According to BSE on r²SCAN, (HF)4(ClF) (P21) has a BSE core-exciton binding energy of the first Cl K-edge peak of 5.6 eV.